carbon substituting for oxygen together with added hydrogen near the amorphous HfO2/amorphous In2O3 interface, distance from interface 1 into the amorphous In2O3: 2.3 Å by r²SCAN (remark: one site in one model; one charge is only metastable; a nearby site is lower; a lower state of another sort isn't counted; includes a wider rearrangement of the stack; an unsure charge correction; the same calculation in HSE06 missed its lab check) -> E(+5/+4) − E_V, with E_V of amorphous In2O3 3.51 eV